Calculated properties

Formula & Symmetry & System & Theory & Remark & net spin magnetic moment per cell [μ_B] & Maximum local spin moment [μ_B] \\
\hline
Al4PAs2Sb & Pmm2 & S substituting for P, 1 in 4 & PBEsol & doubtful & 0.315 & 0.008 \\
spinel CdCr2S4 & Fd-3m & neutral Cr-on-Cd antisite, 28-atom cell & LDA & doubtful: the moment doesn't fit the electron count, so bands are partly filled on this k-mesh & 27.89 & 3.436 \\